DFT results

r²SCAN molecular dynamics run on initially bare amorphous HfO2 surface modified by 7.5 added HCl per nm², recoil ejection of HfCl4 from the surface, HfCl4 with its shared ligands kicked outward normal to the surface, its Hf bonded to 2 surface Cl atoms and its Cl atoms making 2 bonds to surface Hf, Hf 2.09 Å under the uppermost atom, 1.19 nm², 0 K, one run at 4.046 eV recoil (remark: may be off, as the trajectory didn't conserve energy well; a learned potential made the glass) finished: HfCl4 restoring force (t = 34.3 fs) = 2.52 eV/Å, HfCl4 restoring force (t = 74.8 fs) = 1.73 eV/Å, HfCl4 restoring force (t = 125.8 fs) = 1.19 eV/Å, HfCl4 restoring force (t = 188.8 fs) = 0.77 eV/Å, HfCl4 restoring force (t = 272.8 fs) = 0.96 eV/Å, HfCl4 restoring force (t = 397.3 fs) = -0.16 eV/Å